DFT results

V_O filled by one H in amorphous In-Si-O, In:Si = 5:1, charge +1, with H bonded to In at 1.88 Å, In at 2.06 Å, and 2.55 Å from the nearest O / r2SCAN (remark: a learned potential made the glass; this method's wavenumbers just missed their lab check) / highest harmonic wavenumber of H 1366 cm-1 / Bader charge of H -0.45 e
interstitial H in amorphous In-Mg-O with an In/Mg atomic ratio of 5/1, charge -1, with H bonded to In at 1.80 Å, Mg at 2.04 Å, In at 2.38 Å, and 2.32 Å from the nearest O / r2SCAN (remark: a learned potential made the glass; this method's wavenumbers just missed their lab check) / highest harmonic wavenumber of H 1605 cm-1 / Bader charge of H -0.48 e
V_O filled by one H in amorphous In-La-O, In:La = 5:1, charge -1, with H bonded to In at 1.75 Å, La at 2.46 Å, and 2.67 Å from the nearest O / r2SCAN (remark: a learned potential made the glass; this method's wavenumbers just missed their lab check) / highest harmonic wavenumber of H 1714 cm-1 / Bader charge of H -0.45 e
interstitial H in amorphous Sn-Zn-O with an Sn/Zn atomic ratio of 1/1, charge -1, with H bonded to Zn at 1.58 Å, Zn at 1.67 Å, and 2.47 Å from the nearest O / r2SCAN (remark: a learned potential made the glass; this method's wavenumbers just missed their lab check) / highest harmonic wavenumber of H 1908 cm-1 / Bader charge of H -0.41 e
interstitial H in amorphous In-Sn oxide (In:Sn = 1:1), charge -1, with H bonded to In at 1.84 Å, In at 2.01 Å, and 2.35 Å from the nearest O / r2SCAN (remark: a learned potential made the glass; this method's wavenumbers just missed their lab check) / highest harmonic wavenumber of H 1493 cm-1 / Bader charge of H -0.42 e
interstitial H in amorphous In2O3 (in cells of 150 atoms), charge -1, with H bonded to In at 1.75 Å, In at 2.03 Å, and 2.42 Å from the nearest O / r2SCAN (remark: a learned potential made the glass; this method's wavenumbers just missed their lab check) / highest harmonic wavenumber of H 1683 cm-1 / Bader charge of H -0.38 e
interstitial H in amorphous In-Zn-O with an In/Zn atomic ratio of 2/1, charge -1, with H bonded to Zn at 1.67 Å, In at 2.07 Å, and 2.67 Å from the nearest O / r2SCAN (remark: a learned potential made the glass; this method's wavenumbers just missed their lab check) / highest harmonic wavenumber of H 1369 cm-1 / Bader charge of H -0.43 e